Calculations on ZnCl₂ (space group Ibam, no. 72) with PBEsol (remark: doubtful) yield a directional harmonic mean hole mass ⟨1/m_h*⟩⁻¹ of 1.169 m0.
Calculations on chalcopyrite MgSiP₂ ((001) plane strained biaxially by +3%) with mBJ yield a directional harmonic mean hole mass ⟨1/m_h*⟩⁻¹ of 0.416 m0.